At the r2SCAN on r2SCAN+rVV10 geometries level, a surface Mo atom (bonded to 10 Mo, and to N of the adsorbate; 0.2 Å above the adsorbate-free surface's top heavy atom; one of 3 alike) beside intact adsorbed Zr(NMe2)4 on clean (110) surface of molybdenum (surface concentration Γ = 0.89 nm⁻²) shows a Bader charge of Mo (ground state) of 0.14 e, a Bader charge of Mo (with the core hole, counting its charge) of -0.31 e and a range of the initial-state Mo 3d5/2 shifts over the like atoms (highest less lowest) of 0.11 eV. At the r2SCAN level, an additional molybdenum atom in the amorphous GeSe2 matrix (for q = 0, averaged over cells with only the lowest-energy site of each counted) (remark: a learned potential made the glass; the guest binds to a flaw of the glass in some cells) shows a Bader charge of Mo of 1.15 e and a net spin moment of 0.7 μB.